| crystal | space group | functional | result |
|---|---|---|---|
| Ba$_{8}$RhAgAu$_{2}$ | P2/m, #10 | DFT (r2SCAN) | states at the Fermi level per eV per atom of its element (Ba 5d) 0.61; states at the Fermi level per eV per atom of its element (Rh 4d) 0.11; states at the Fermi level per eV per atom of its element (Ag 4d) 0.012; states at the Fermi level per eV per atom of its element (Au 5d) 0.019 |
| Mg$_{7}$Rh$_{3}$ | C2/m, #12 | DFT (r2SCAN) | states at the Fermi level per eV per atom of its element (Rh 4d) 0.59 |
| Magnéli phase V$_{5}$O$_{9}$ | P$\bar{1}$, #2 | r²SCAN+U | states at the Fermi level per eV per atom of its element (V 3d) 0.28; states at the Fermi level per eV per atom of its element (O 2p) 0.026 |
| Cu$_{2}$AuIn | Pmmn, #59 | DFT (r2SCAN) | states at the Fermi level per eV per atom of its element (Cu 3d) 0.093; states at the Fermi level per eV per atom of its element (Au 5d) 0.088; states at the Fermi level per eV per atom of its element (In 5s) 0.11; states at the Fermi level per eV per atom of its element (In 5p) 0.42 |
| Ti3Al5 | I4/mmm | DFT (r2SCAN) | states at the Fermi level per eV per atom of its element (Ti 3d) 1.06; states at the Fermi level per eV per atom of its element (Al 3p) 0.15 |
| Rh$_{2}$IrAl$_{8}$ | Cm, #8 | DFT (r2SCAN) | states at the Fermi level per eV per atom of its element (Rh 4d) 0.36; states at the Fermi level per eV per atom of its element (Ir 5d) 0.43; states at the Fermi level per eV per atom of its element (Al 3p) 0.21 |
| CuAuSe4 | P2/c | DFT (r2SCAN) | states at the Fermi level per eV per atom of its element (Cu 3d) 0.017; states at the Fermi level per eV per atom of its element (Au 5d) 0.010; states at the Fermi level per eV per atom of its element (Se 4p) 0.019 |
| SrMgAu$_{2}$Zn | I$\bar{4}$m2, #119 | DFT (r2SCAN) | states at the Fermi level per eV per atom of its element (Sr 4d) 0.72; states at the Fermi level per eV per atom of its element (Au 5d) 0.050; states at the Fermi level per eV per atom of its element (Zn 3d) 0.004 |
| Co$_{2}$NiGe | P4/mmm, #123 | DFT (r2SCAN) | states at the Fermi level per eV per atom of its element (Co 3d) 0.45; states at the Fermi level per eV per atom of its element (Ni 3d) 0.19; states at the Fermi level per eV per atom of its element (Ge 4s) 0.034; states at the Fermi level per eV per atom of its element (Ge 4p) 0.16 |
| ScHf3Fe4 | R-3m | DFT (r2SCAN) | states at the Fermi level per eV per atom of its element (Sc 3d) 0.086; states at the Fermi level per eV per atom of its element (Hf 5d) 0.12; states at the Fermi level per eV per atom of its element (Fe 3d) 0.22 |
| Pd$_{5}$Al$_{2}$ | Ibam, #72 | DFT (r2SCAN) | states at the Fermi level per eV per atom of its element (Pd 4d) 0.22; states at the Fermi level per eV per atom of its element (Al 3p) 0.29 |
| BaCd11 | I41/amd | DFT (r2SCAN) | states at the Fermi level per eV per atom of its element (Ba 5d) 0.52; states at the Fermi level per eV per atom of its element (Cd 4d) 0.003 |
| MgRuAs | Pnma, #62 | DFT (r2SCAN) | states at the Fermi level per eV per atom of its element (Ru 4d) 0.84; states at the Fermi level per eV per atom of its element (As 4s) 0.038; states at the Fermi level per eV per atom of its element (As 4p) 0.28 |
| Ag$_{2}$Zn$_{7}$Al$_{2}$ | C2/m, #12 | DFT (r2SCAN) | states at the Fermi level per eV per atom of its element (Ag 4d) 0.050; states at the Fermi level per eV per atom of its element (Zn 3d) 0.007; states at the Fermi level per eV per atom of its element (Al 3p) 0.24 |
| Sc$_{2}$Co$_{2}$In | Immm, #71 | DFT (r2SCAN) | states at the Fermi level per eV per atom of its element (Sc 3d) 0.57; states at the Fermi level per eV per atom of its element (Co 3d) 0.59; states at the Fermi level per eV per atom of its element (In 5s) 0.025; states at the Fermi level per eV per atom of its element (In 5p) 0.46 |
| CaY$_{2}$Au$_{4}$Al | R$\bar{3}$m, #166 | DFT (r2SCAN) | states at the Fermi level per eV per atom of its element (Ca 3d) 0.28; states at the Fermi level per eV per atom of its element (Y 4d) 0.87; states at the Fermi level per eV per atom of its element (Au 5d) 0.076; states at the Fermi level per eV per atom of its element (Al 3p) 0.54 |